Crystal  Space group  System  Functional  Remark  Result
Mg3Sb2  P-3m1  (10-11) surface  r²SCAN  -  surface energy 0.41 J/m^2
rhombohedral SrLi$_{4}$As$_{2}$  R-3m  -  r2SCAN+rVV10  -  volume 19.0 A^3/atom
tetragonal Zn$_{5}$TeSe$_{4}$  I-4m2  -  r2SCAN+rVV10  -  shear modulus 29 GPa; Young's modulus E 74.8 GPa
PbCu2Se2S  Cmc21  (110) surface  r²SCAN  -  surface energy 0.24 J/m^2
orthorhombic ThHo$_{2}$  Immm  (031) surface plane  r²SCAN  -  surface energy 1.07 J/m^2
CaCdZn2Te4  I-42m  (103) surface  r2SCAN+rVV10  -  surface energy 0.42 J/m^2
Fe11Ti5O24  P1  -  r2SCAN+U  -  computed E$_{gap}$ 1.01 eV
orthorhombic InCoGe  Pnma  -  r²SCAN  the magnetic order is undecided  magnetic moment per atom 0.09 Bohr magnetons per atom